Calculations on Mn-site Au (AuMn) in rocksalt manganese monoxide (Fm-3m) (1-in-16 replacement) with DFT-LDA (remark: not the ground state) yield a near-Fermi-level density of states (DOS, window half-width ≈ 0.4 eV) of 0.444 states/eV per atom, an electron spin polarization in an energy window around EF of 18.87 %, a net magnetic moment of the simulation cell (spin only) of 69.61 μ_B and a highest spin moment of any atom of 4.442 μ_B.
Calculations on Rh2Ni3Al10 (P4/mmm) with PW91 yield a near-Fermi-level density of states (DOS, window half-width ≈ 0.4 eV) of 0.428 states/eV per atom.
With DFT-LDA, we obtain for Zr-site Mo (MoZr) in HfZrC2 (R-3m) (biaxially strained by +1% in the (0001) plane ({111} in cubic notation), substituted fraction 1/8) a near-Fermi-level density of states (DOS, window half-width ≈ 0.4 eV) of 0.215 states/eV per atom.
With GGA-PBEsol, we obtain for NaPdPb (Fmmm) a near-Fermi-level density of states (DOS, window half-width ≈ 0.4 eV) of 0.380 states/eV per atom.
Calculations on a neutral C interstitial in Al2Cu (P-3m1) (27-atom cell) with GGA-PBEsol yield a near-Fermi-level density of states (DOS, window half-width ≈ 0.4 eV) of 0.290 states/eV per atom.
Calculations on N-site O (ON) in TaNbN2 (P-6m2) (1-in-24 replacement) with GGA-PBEsol yield a near-Fermi-level density of states (DOS, window half-width ≈ 0.4 eV) of 0.172 states/eV per atom.
With rSCAN, we obtain for Hf5C2N3 (C2/m) a near-Fermi-level density of states (DOS, window half-width ≈ 0.4 eV) of 0.211 states/eV per atom.
Calculations on a neutral Sn-site vacancy (VSn) in romarchite (stannous oxide) (32-atom supercell) with PBE+D3 yield a near-Fermi-level density of states (DOS, window half-width ≈ 0.4 eV) of 0.137 states/eV per atom.
With GGA-PBE, we obtain for NbCoPtSi2 (I-4m2) (remark: doubtful) a near-Fermi-level density of states (DOS, window half-width ≈ 0.4 eV) of 0.631 states/eV per atom.
With r2SCAN meta-GGA, we obtain for a neutral O-site vacancy (VO) (next to 2 Ir and 1 Ti) in TiIrO4 (Cmmm) (24-atom supercell) a near-Fermi-level density of states (DOS, window half-width ≈ 0.4 eV) of 0.410 states/eV per atom.
With r2SCAN+SOC, we obtain for a neutral Ta-on-Mo antisite (TaMo) (8-fold site) in Ta3WMo2 (Amm2) (24-atom supercell) a near-Fermi-level density of states (DOS, window half-width ≈ 0.4 eV) of 0.717 states/eV per atom.
With GGA-PBE, we obtain for NaCrN2 (I-42d) a near-Fermi-level density of states (DOS, window half-width ≈ 0.4 eV) of 0.373 states/eV per atom and a highest spin moment of any atom of 1.066 μ_B.